First-principles data

crystal & symmetry & case & functional & formation energy [eV/atom] & measured \\
\hline
InMo3N5 & Cmcm & - & r²SCAN & -0.3 & - \\
triclinic Nb2TiO5 & P-1 & - & r2SCAN+U & -2.9 & - \\
triclinic AlSc2La3O9 & P-1 & - & r²SCAN & -3.8 & - \\
hexagonal Ti3N & P6322 & - & r²SCAN & -1.1 & - \\
orthorhombic AlInZn3N4 & Pna21 & - & r²SCAN & -0.4 & - \\
trigonal Mo2AlN5 & P-3 & spin polarisation off & r²SCAN & -0.7 & - \\
Sr4Ru2TeO12 & C2/m & - & r²SCAN & -2.1 & - \\
monoclinic CuLaBa3As4 & Pm & - & r²SCAN & -1.2 & - \\
rhombohedral VAl3O7 & R3 & - & r²SCAN & -3.0 & - \\
Mn7Fe16O32 & P-1 & - & r2SCAN+U & -1.8 & - \\
monoclinic TaHfCuTe5 & P21/m & spin polarisation off & r2SCAN+rVV10 & -0.5 & - \\
CuSc2Te2F4 & C2/m & - & r2SCAN+rVV10 & -2.8 & - \\
orthorhombic Ti2CO2 & Cmmm & - & r2SCAN+rVV10 & -2.4 & - \\
CoMoF5 & P-1 & - & r2SCAN+U & -2.5 & - \\
monoclinic Ta10Si3Bi6 & C2 & spin polarisation off & r2SCAN+rVV10 & -0.2 & - \\
trigonal GaCuSrN2 & P3m1 & - & r²SCAN & -0.3 & - \\
BaGdO & P4/nmm & - & r²SCAN & -2.0 & - \\
rhombohedral Os5Mo2Th3 & R-3m & - & r²SCAN & -0.2 & - \\
tetragonal Ca7Li8Rb2B54F8 & P4mm & - & r2SCAN+rVV10 & -0.9 & - \\
orthorhombic PtW11 & Pmma & spin polarisation off & r²SCAN & 0.1 & - \\
CaMoO3 & Pbcm & - & vdW-DF3-opt2 & -2.6 & CaMoO3 (Pnma): formation enthalpy = -1238 kJ/mol \\
trigonal In2Ge2Te5 & P312 & - & r2SCAN+rVV10 & -0.2 & - \\
triclinic Cu11O16As2 & P-1 & - & r²SCAN & -0.9 & - \\
Mg5B4 & P-3m1 & - & r²SCAN & -0.1 & - \\
tetragonal Nb7MnS4 & P4mm & - & r2SCAN+rVV10 & -0.7 & - \\
tetragonal Rh2Mn3Li2O10 & I41 & - & r2SCAN+U & -1.7 & - \\
AgAsSe3 & P212121 & - & r2SCAN+rVV10 & -0.1 & - \\
tetragonal vanadium monohydride & I-4m2 & spin polarisation off & r²SCAN & -0.2 & - \\
NdCuO3 & Pnma & - & r2SCAN+U & -2.2 & - \\
orthorhombic TiGeMoO6 & Pmn21 & - & r2SCAN+U & -2.4 & - \\
Pb4Fe3ScO4(BO3)4 & P-1 & - & r2SCAN+U+rVV10 & -2.2 & - \\
monoclinic scandium sesquisulfide & P21/m & - & r2SCAN+rVV10 & -2.2 & Sc2S3 (Fddd): formation enthalpy = -1171.5 kJ/mol, or -2.4284 eV/atom (298 K) \\